First-principles data

PET-OMAD-S (machine-learned potential) run on GaCu2Ag [P-6m2] finished: Hill shear modulus = 45.05 GPa, VRH-averaged elastic modulus E = 120.2 GPa, C11 = 170.2 GPa, C12 = 94.29 GPa, C13 = 88.29 GPa, C33 = 205.3 GPa
HISS run on PtMnBr6 [R-3] finished: Debye temperature from elastic constants = 190.8 K
SOGGA run on ZnMg3O4 [P4/nmm] finished: cell volume per atom = 9.4 Å3/atom
HSE run on B2 MnNi, uniaxial strain ∥ [110]: +1.6% finished: density of states N(E) averaged over approximately E_F ± 0.2 eV = 0.134 states/eV per atom, spin polarisation in the vicinity of the Fermi level = 100 %, maximum local spin moment = 4.077 μ_B, ΔE vs. the undeformed cell = 1.731 meV per atom, σ_uniaxial (tensile > 0) = 3.232 GPa